Calculated properties

According to SevenNet-l3i5 (machine-learned potential), the (010) surface of KSr2RuO5 (space group Immm) (12.2 Å film) (remark: not the ground state) has a surface energy of 0.8 J/m².
According to SCAN, a neutral Rb-on-Au antisite in RbMgAuTe2 (space group C2/m) (supercell size: 30 atoms) has a calculated widest gap near the Fermi level of 1.980 eV and a calculated gap between filled and empty levels of 1.980 eV.
At the r2SCAN meta-GGA level, YIrBi (space group P31m) shows a density of states within about 0.4 eV of the Fermi level of 0.453 states/eV per atom.
According to DFT (PBEsol), HfZrTi2C2N2 (space group C2/m) has a density of states within about 0.4 eV of the Fermi level of 0.323 states/eV per atom, a shear modulus (Hill average) of 186.9 GPa, a Young's modulus (Hill average) of 453.1 GPa, a highest zone-centre vibration of the computed cell of 700.9 cm⁻¹, an energy of mixing from HfTi3C2N2 and HfZr3C2N2 in the R-3m structure of 39.82 meV/atom and a Poisson's ratio (Hill average) of 0.212.
At the DFT-LDA level, the (100) surface plane of CsZnInP2 (space group C2/m) (13.3 Å slab) (remark: doubtful: it includes the strain energy of another functional's geometry) shows a surface energy of 0.5 J/m².
According to DFT (PBEsol), the (11-20) surface plane of RuTlF6 (space group R-3m) (3.8 Å slab) has a surface energy of 0.1 J/m².
At the DD-PBE0 level, Rb2Ga2Se3S (space group P1) shows a calculated band gap of 4.1 eV.
At the r2SCAN meta-GGA level, S substituting for N (site 1 of 4) in Hf4ZrCN4 (space group I4mm) (1 in 20) (remark: doubtful) shows a substitution energy of 2.6 eV.